## monoclinic hafnium dioxide [#14], substitutional Pb on the Hf site, charge -1, spin 1/2, about C1 symmetry, nucleus: O with 3 Hf at 2.12 to 2.19 Å and 1 Pb at 2.30 Å, 2.3 Å from the atom with the most spin
DD-PBE0 on HSE06 geometries results
remark: this charge is never the stable one
¹⁷O Fermi contact term: -72.9 MHz
anisotropic part b of the ¹⁷O hyperfine interaction (A∥ = a_iso + 2b): -16.6 MHz
quadrupolar coupling constant χ of oxygen-17: -1.04 MHz
integrated spin magnetization in the atom's Voronoi volume: 0.106 electrons

## monoclinic ZrO2 [P21/c], Sc on Zr's site, charge +1, spin 1, about C1 symmetry, nucleus: O with 3 Zr at 2.05 to 2.22 Å, 4.08 Å from the atom with the most spin
PBEsol on HSE06 geometries results
remark: a lower, rearranged state exists
¹⁷O Fermi contact term: -5.27 MHz
anisotropic part b of the ¹⁷O hyperfine interaction (A∥ = a_iso + 2b): -9.45 MHz
quadrupolar coupling constant χ of oxygen-17: -2.13 MHz
integrated spin magnetization in the atom's Voronoi volume: 0.128 electrons

## theta-aluminium oxide, vacancy–H complex (V_Al–H_i), charge 0, spin 1, on the Al site with 4 O at a mean 1.77 Å, about C1 symmetry, nucleus: O with 4 Al at 1.80 to 2.03 Å, 2.64 Å from the atom with the most spin
r2SCAN on HSE06 geometries results
remark: in a test radical the isotropic part was over 25% off the all-electron value
¹⁷O Fermi contact term: -4.13 MHz
anisotropic part b of the ¹⁷O hyperfine interaction (A∥ = a_iso + 2b): -3.30 MHz

## HZO (HfZrO4) [#7], Mg–Ti complex (Mg_Hf–Ti_Hf), polar orthorhombic phase, Hf and Zr in alternate (001) planes, charge -1, spin 1/2, about C1 symmetry, nucleus: O with 1 Mg at 2.10 Å, 1 Hf at 2.28 Å and 1 Zr at 2.29 Å, with the most spin
HSE06 hybrid DFT results
remark: this charge is never the stable one
¹⁷O Fermi contact term: -47.6 MHz
anisotropic part b of the ¹⁷O hyperfine interaction (A∥ = a_iso + 2b): -128 MHz
quadrupolar coupling constant χ of oxygen-17: -14.8 MHz
nuclear quadrupole coupling asymmetry η: 0.03
integrated spin magnetization in the atom's Voronoi volume: 0.872 electrons
s-orbital spin population in the atom's PAW sphere: 0.012 electrons